Calculated properties

transition-state theory on rev-vdW-DF2//r2SCAN+rVV10 (no better than guessing on published processes) run on clean ruthenium (0001) versus OH-terminated amorphous TiO₂ (4.1 OH/nm²), initial uptake of bis(cyclopentadienyl)ruthenium with no inhibitor, P_prec = 10 Pa (remark: this method missed its lab check on sticking probabilities; first steps on ideal surfaces, not a film's selectivity; one patch of a glass that a learned potential made; this approach missed its lab check on selectivity; uptake on Ru(0001) may be too high) finished: log10 uptake rate on Ru(0001) minus log10 uptake rate on TiO₂ at 150 °C = 13.2, log10 uptake rate on Ru(0001) minus log10 uptake rate on TiO₂ at 250 °C = 11.6, log10 uptake rate on Ru(0001) minus log10 uptake rate on TiO₂ at 350 °C = 10.5